Calculations on the reaction Al(CH3)2* + F* + Al(CH3)3(g) → Al(CH3)3* + AlF(CH3)2(g) at a top Al atom (originally bonded to 3 F and 3 O) on fluorinated α-Al2O3(0001), with 10.2 F per nm² (in a rebuilt form of the surface, 1.37 nm² cell) with rev-vdW-DF2//r2SCAN+rVV10 (remark: not checked against measurements; a state may be metastable; the starting site has a lower form; the surface has many rebuilt forms, and lower ones may exist) yield a reaction energy of the ligand's uptake of 0.01 eV.
Calculations on the reaction ZnCl* + F* + HCl(g) → ZnCl2* + HF(g) at a top Zn atom (originally bonded to 4 F and 1 O) on fluorinated wurtzite ZnO (10-10) surface with an F coverage of 11.9 nm⁻² (surface unit cell of 1.34 nm²) with rev-vdW-DF2//r2SCAN+rVV10 (remark: not checked against measurements; a state may be metastable; the surface is metastable, as it has a lower form) yield a reaction energy of the ligand's uptake of -0.43 eV.
With ωB97M-V//r2SCAN+rVV10, we obtain for the reaction Zr(hfac)2* + F* + Hhfac(g) → Zr(hfac)3* + HF(g) at a top Zr atom (originally bonded to 6 F) on β-ZrF4(-111) (1.80 nm² cell) (remark: not checked against measurements; a state may be metastable) a reaction energy of the ligand's uptake of -0.14 eV.
Calculations on the reaction Sn* + F* + Al(CH3)3(g) → Sn(CH3)* + AlF(CH3)2(g) at a top Sn atom (originally bonded to 6 F) on SnF4(001) (1.65 nm² cell) with ωB97M-V//r2SCAN+rVV10 (remark: not checked against measurements) yield a reaction energy of the ligand's uptake of -2.08 eV.
With ωB97M-V//r2SCAN+rVV10, we obtain for the reaction Hf(hfac)3* + Hhfac(g) → Hf(hfac)4* + H* (on O) at a top Hf atom (originally bonded to 5 O) on clean a-HfO2 (surface unit cell of 1.19 nm²) (remark: not checked against measurements; a state may be metastable; crowded by its periodic images; one patch of a glass that a learned potential made) a reaction energy of the ligand's uptake of -1.08 eV.
Calculations on the reaction Mg(CH3COO)* + CH3COOH(g) → Mg(CH3COO)2* + H* (on O) at a top Mg atom (originally bonded to 5 O) on clean MgO(100) (surface unit cell of 1.41 nm²) with HSE06-D3(BJ)//r2SCAN+rVV10 (remark: not checked against measurements; a state may be metastable) yield a reaction energy of the ligand's uptake of -0.91 eV.
Calculations on the reaction HfBr2* + F* + SiBr4(g) → HfBr3* + SiFBr3(g) at the added Hf atom (originally bonded to 6 F) on HfF4(100) with one added HfF4 unit (1.52 nm² cell) with r2SCAN+rVV10 (remark: not checked against measurements) yield a reaction energy of the ligand's uptake of -0.25 eV.
Calculations on the reaction Al* + F* + Hacac(g) → Al(acac)* + HF(g) at a top Al atom (originally bonded to 5 F) on five-coordinate site of α-AlF3(01-12) (surface unit cell of 1.92 nm²) with r2SCAN+rVV10 (remark: not checked against measurements) yield a reaction energy of the ligand's uptake of -1.24 eV.
Calculations on the reaction La(acac)2* + Hacac(g) → La(acac)3* + H* (on O) at a top La atom (originally bonded to 6 O) on bare h-La2O3(0001) slab (surface unit cell of 1.20 nm²) with rev-vdW-DF2//r2SCAN+rVV10 (remark: not checked against measurements; a state may be metastable; crowded by its periodic images) yield a reaction energy of the ligand's uptake of -1.87 eV.
With HSE06-D3(BJ)//r2SCAN+rVV10, we obtain for the reaction La* + F* + Ga(NMe2)3(g) → La(NMe2)* + GaF(NMe2)2(g) at a top La atom (originally bonded to 9 F) on LaF3(0001) (1.33 nm² cell) (remark: not checked against measurements) a reaction energy of the ligand's uptake of 0.99 eV.
Calculations on the reaction Ni(acac)* + Hacac(g) → Ni(acac)2* + H* (on O) at a top Ni atom (originally bonded to 5 O) on clean NiO(100) (surface unit cell of 1.38 nm²) with HSE06-D3(BJ)//r2SCAN+rVV10 (remark: not checked against measurements; crowded by its periodic images) yield a reaction energy of the ligand's uptake of -1.19 eV.
Calculations on the reaction Hf(C2H5)* + F* + Zn(C2H5)2(g) → Hf(C2H5)2* + ZnF(C2H5)(g) at a top Hf atom (originally bonded to already come out onto the surface, 6.3 Å from its site, and has 6 F) on fluorinated (-111) facet of m-HfO2 carrying 18.3 F per square nanometre (reconstructed surface, 1.31 nm² cell) with HSE06-D3(BJ)//r2SCAN+rVV10 (remark: not checked against measurements; the surface has many rebuilt forms, and lower ones may exist; the surface is metastable, as it has a lower form) yield a reaction energy of the ligand's uptake of 1.13 eV.
With ωB97M-V//r2SCAN+rVV10, we obtain for the reaction Ti(hfac)2* + Hhfac(g) → Ti(hfac)3* + H* (on O) at a top Ti atom (originally bonded to 5 O) on bare anatase TiO2(101) (surface unit cell of 1.55 nm²) (remark: not checked against measurements; a state may be metastable; crowded by its periodic images; the last uptake includes an O atom's return to its site) a reaction energy of the ligand's uptake of -1.22 eV.
With rev-vdW-DF2//r2SCAN+rVV10, we obtain for the reaction Zn(CH3)* + F* + CH4(g) → Zn(CH3)2* + HF(g) at the added Zn atom (originally bonded to 5 F) on ZnF2(110) with a single extra ZnF2 formula unit (surface unit cell of 1.65 nm²) (remark: not checked against measurements; a state may be metastable) a reaction energy of the ligand's uptake of 1.88 eV.
With rev-vdW-DF2//r2SCAN+rVV10, we obtain for the reaction HfBr* + F* + SiBr4(g) → HfBr2* + SiFBr3(g) at a top Hf atom (originally bonded to 6 F) on HfF4 (100) (surface unit cell of 1.52 nm²) (remark: not checked against measurements; a state may be metastable) a reaction energy of the ligand's uptake of -0.01 eV.
With HSE06-D3(BJ)//r2SCAN+rVV10, we obtain for the reaction Si* + F* + Ga(NMe2)3(g) → Si(NMe2)* + GaF(NMe2)2(g) at a top Si atom (originally bonded to 3 O and 1 F) on amorphous SiO2 with 4.1 F per nm² (1.45 nm² cell) (remark: not checked against measurements; a state may be metastable; one patch of a glass that a learned potential made) a reaction energy of the ligand's uptake of -0.05 eV.
With ωB97M-V//r2SCAN+rVV10, we obtain for the reaction Co* + THF(g) → Co(THF)* at a top Co atom (originally bonded to 5 Cl) on CoCl2 (10-14) (surface unit cell of 1.49 nm²) (remark: not checked against measurements) a reaction energy of the ligand's uptake of -1.07 eV.
With r2SCAN+rVV10, we obtain for the reaction In(Me2amd)* + F* + H(Me2amd)(g) → In(Me2amd)2* + HF(g) (Me2amd = N,N'-dimethylacetamidinate) at a top In atom (originally bonded to 3 O and 3 F) on fluorinated bixbyite In2O3(111), with 3.4 F per nm² (1.78 nm² cell) (remark: not checked against measurements; a state may be metastable) a reaction energy of the ligand's uptake of 0.57 eV.
With rev-vdW-DF2//r2SCAN+rVV10, we obtain for the reaction Ga* + F* + SiCl4(g) → GaCl* + SiFCl3(g) at a top Ga atom (originally bonded to 3 F and 2 O) on (010) surface of fluorinated β-Ga2O3, 11.6 F atoms/nm² (surface unit cell of 1.37 nm²) (remark: not checked against measurements; the surface is metastable, as it has a lower form) a reaction energy of the ligand's uptake of -0.86 eV.
With ωB97M-V//r2SCAN+rVV10, we obtain for the reaction Ni* + Cl* + Hacac(g) → Ni(acac)* + HCl(g) at the added Ni atom (originally bonded to 4 Cl) on NiCl2(10-14) with a single extra NiCl2 formula unit (surface unit cell of 1.44 nm²) (remark: not checked against measurements) a reaction energy of the ligand's uptake of -0.82 eV.
With r2SCAN+rVV10, we obtain for the reaction Ca* + F* + Sn(acac)2(g) → Ca(acac)* + SnF(acac)(g) at a top Ca atom (originally bonded to 7 F) on CaF2 (111) (surface unit cell of 1.52 nm²) (remark: not checked against measurements) a reaction energy of the ligand's uptake of 0.27 eV.
With r2SCAN+rVV10, we obtain for the reaction Al(C2H5)* + F* + C2H6(g) → Al(C2H5)2* + HF(g) at a top Al atom (originally bonded to 4 F and 2 O) on amorphous AlOF (reconstructed surface, 1.39 nm² cell) (remark: not checked against measurements; a state may be metastable; one site of one small amorphous model) a reaction energy of the ligand's uptake of 3.05 eV.
With r2SCAN+rVV10, we obtain for the reaction Zr* + Hhfac(g) → Zr(hfac)* + H* (on O) at a top Zr atom (originally bonded to 6 O) on bare monoclinic ZrO2(-111) (1.33 nm² cell) (remark: not checked against measurements) a reaction energy of the ligand's uptake of -3.04 eV.
With ωB97M-V//r2SCAN+rVV10, we obtain for the reaction Sn(hfac)3* + F* + Hhfac(g) → Sn(hfac)4* + HF(g) at a top Sn atom (originally bonded to 5 O and 1 F) on fluorinated rutile SnO2(110) slab with 9.3 surface F per nm² (surface unit cell of 1.29 nm²) (remark: not checked against measurements; a state may be metastable; crowded by its periodic images; sensitive to the slab's thickness; the last uptake includes an O atom's return to its site) a reaction energy of the ligand's uptake of 1.53 eV.
Calculations on the reaction Mg* + F* + HCl(g) → MgCl* + HF(g) at a top Mg atom (originally bonded to 5 F) on MgF2 (110) (surface unit cell of 1.58 nm²) with ωB97M-V//r2SCAN+rVV10 (remark: not checked against measurements; a state may be metastable) yield a reaction energy of the ligand's uptake of 0.82 eV.
Calculations on the reaction Cu(acac)* + Hacac(g) → Cu(acac)2* + H* (on O) at a top Cu atom (originally bonded to 3 O) on clean CuO(111) (surface unit cell of 1.39 nm²) with HSE06-D3(BJ)//r2SCAN+rVV10 (remark: not checked against measurements; a state may be metastable; crowded by its periodic images; r2SCAN+rVV10 distorts this crystal's cell) yield a reaction energy of the ligand's uptake of -1.23 eV.
Calculations on the reaction Cr* + HCOOH(g) → Cr(HCOO)* + H* (on O) at a top Cr atom (originally bonded to 5 O) on clean Cr2O3(01-12) (surface unit cell of 1.32 nm²) with r2SCAN+rVV10 (remark: not checked against measurements) yield a reaction energy of the ligand's uptake of -2.68 eV.
With rev-vdW-DF2//r2SCAN+rVV10, we obtain for the reaction Co(CO)3* + CO(g) → Co(CO)4* at the added Co atom (originally bonded to 3 Co) on adatom on Co(0001) (surface unit cell of 1.31 nm²) (remark: not checked against measurements; a state may be metastable) a reaction energy of the ligand's uptake of -1.43 eV.